Simulation summary

gaseous SeOCl⁺, singlet, cation of: chlorooxoselenium by ωB97X-D3(BJ) → Se-O distance 1.566 Å, Se-Cl distance 2.059 Å, Cl-Se-O angle 108 degrees